Calculated properties

Ti2NbV2B6 in Cmmm | r2SCAN meta-GGA | Re εr at 633 nm wavelength 3.9 | imaginary permittivity ε″ at 633 nm 22
TiNiSi-type LaPtSn in Pnma | r2SCAN meta-GGA | Re εr at 633 nm wavelength 4.0 | imaginary permittivity ε″ at 633 nm 12
TaFe4Ag in F-43m | r2SCAN meta-GGA | Re εr at 633 nm wavelength -0.24 | imaginary permittivity ε″ at 633 nm 24
AuGa2La8 in C2/m, monoclinic | r2SCAN meta-GGA | Re εr at 633 nm wavelength -9.3 | imaginary permittivity ε″ at 633 nm 24